First-principles data

At the LDA level, AlGaTe₂ (P6̄m2) shows a formation energy per atom of -0.31 eV atom⁻¹. At the r²SCAN level, Rb₃SeO₄H (P4̄3m) shows a formation energy per atom of -1.24 eV atom⁻¹.